formula	symmetry	case	theory	remark	most positive stable net charge [e]	min. stable charge state [e]
HfO2	No. 29	H_{i}	DFT-HSE06	shallow levels aren't counted	1	-1